DFT results

formula & space group & case & theory & remark & result & expt. \\
\hline
m-ZrO$_{2}$ & - & (001) facet, slab thickness = 7.8 Å & PBE & - & electron affinity 3.32 eV & ZrO2 (phase not stated): electron affinity 2.5 eV \\
HfZr$_{3}$N$_{4}$ & Pm-3m & O-on-N substitution (O$_{N}$) (next to 6 Zr), 1-in-32 replacement & PBEsol & doubtful & substitution energy -1.55 eV & - \\
GeSiO$_{4}$ & P2$_{1}$ & neutral Ge vacancy (V$_{Ge}$), 24-atom supercell, referenced to the pure elements & PBEsol & - & formation energy 11.77 eV & - \\
HfSn2Te3S2Se & - & sheet & r²SCAN & - & calculated band gap 0.00 eV & - \\
MgBi & P-6m2 & (11-20) facet, slab thickness = 3.6 Å & PBEsol & - & surface energy 0.36 J/m2 & - \\
HfZrTi2N4 & Pmmm & neutral Hf vacancy, 32-atom cell, from the pure elements & PBE & doubtful: it includes the strain energy of another functional's geometry & formation energy 3.91 eV & - \\
Al$_{4}$Sb$_{3}$Bi & Pmm2 & - & PET-MAD-S 1.6 (machine-learned potential) & - & elastic Debye temperature 252.4 K & - \\
LaScAl$_{2}$O$_{6}$ & Imm2 & (100) facet, slab thickness = 5.3 Å & PBE & doubtful: the cells may differ in a second way, such as a distortion that only some of them made, so their differences needn't come from the stated change & surface energy 0.98 J/m2 & - \\